{"compound": "CoO2Pd delafossite", "system": "Hf replacing Co, 1 in 7", "method": "r2SCAN meta-GGA", "density of states within about 0.4 eV of the Fermi level [states/eV per atom]": 0.317}
{"compound": "Fe9HfSc2", "space_group": "R-3m", "system": "neutral vacant Fe site (site 2 of 3), 36-atom cell", "method": "r2SCAN meta-GGA", "density of states within about 0.4 eV of the Fermi level [states/eV per atom]": 0.626, "spin polarisation near the Fermi level [%]": -20.98, "net spin moment of the cell [μB]": 50.01, "largest spin moment on one atom [μB]": 2.408}
{"compound": "A15 IrNb3", "system": "Ni replacing Ir, 1 in 8", "method": "r2SCAN meta-GGA", "density of states within about 0.4 eV of the Fermi level [states/eV per atom]": 0.740}
{"compound": "MgLa9Sn2", "space_group": "P4/mmm", "system": "neutral Mg-on-La antisite (site 2 of 4), 24-atom cell", "method": "EV93", "density of states within about 0.4 eV of the Fermi level [states/eV per atom]": 1.306}
{"compound": "BaNi4O8", "space_group": "R-3m", "system": "Co replacing Ni (site 1 of 2), 25% Co", "method": "optB88-vdW", "density of states within about 0.4 eV of the Fermi level [states/eV per atom]": 0.587, "spin polarisation near the Fermi level [%]": 35.03, "net spin moment of the cell [μB]": 0.959, "largest spin moment on one atom [μB]": 0.238}
{"compound": "As4La5S", "space_group": "Fmmm", "system": "Bi replacing As (site 1 of 2), 1 in 12", "method": "rev-vdW-DF2", "density of states within about 0.4 eV of the Fermi level [states/eV per atom]": 0.235}
{"compound": "V4CP2N", "space_group": "P-3m1", "system": "neutral N vacancy, 32-atom cell", "method": "HSE06 hybrid DFT", "density of states within about 0.4 eV of the Fermi level [states/eV per atom]": 0.368}
{"compound": "Fe3O3S2Sr2", "space_group": "Pbam", "system": "Cl replacing S, 1 in 8", "method": "DFT (PBEsol)", "density of states within about 0.4 eV of the Fermi level [states/eV per atom]": 0.520, "spin polarisation near the Fermi level [%]": -51.56, "net spin moment of the cell [μB]": 42.77, "largest spin moment on one atom [μB]": 3.138}
{"compound": "C3Ge7Si2", "space_group": "Cm", "system": "neutral vacant C site (site 3 of 3), 36-atom cell", "method": "GFN1-xTB (tight binding)", "density of states within about 0.4 eV of the Fermi level [states/eV per atom]": 0.152}
{"compound": "2H-TaSe2", "space_group": "P63/mmc", "system": "Sb substituting for Ta, 1 in 8", "method": "r2SCAN meta-GGA", "remark": "doubtful: the cells may differ in a second way, such as a distortion that only some of them made, so their differences needn't come from the stated change", "density of states within about 0.4 eV of the Fermi level [states/eV per atom]": 0.512}
{"compound": "Al2RhRu", "space_group": "Fm-3m", "system": "neutral Al-on-Rh antisite, 32-atom cell", "method": "r2SCAN meta-GGA", "remark": "doubtful", "density of states within about 0.4 eV of the Fermi level [states/eV per atom]": 0.226}
{"compound": "BiSbZnZr6", "space_group": "P-6", "method": "r2SCAN meta-GGA", "density of states within about 0.4 eV of the Fermi level [states/eV per atom]": 0.626, "energy of mixing from Zr6ZnSb2 and Zr6ZnBi2 in the P-62m structure [meV/atom]": -0.019}
{"compound": "B2BaLaPt8", "space_group": "P6/mmm", "system": "neutral interstitial C atom, 36-atom cell", "method": "r2SCAN meta-GGA", "density of states within about 0.4 eV of the Fermi level [states/eV per atom]": 0.360}
{"compound": "O4WY", "space_group": "C2/c", "method": "DFT (PBEsol)", "density of states within about 0.4 eV of the Fermi level [states/eV per atom]": 0.458}
{"compound": "Hf6RuS", "space_group": "P-1", "method": "BEEF-vdW", "density of states within about 0.4 eV of the Fermi level [states/eV per atom]": 0.655}
{"compound": "N3Ti4Zn", "space_group": "P63/mmc", "system": "Al replacing Zn, 25% Al", "method": "r2SCAN-L", "density of states within about 0.4 eV of the Fermi level [states/eV per atom]": 0.432}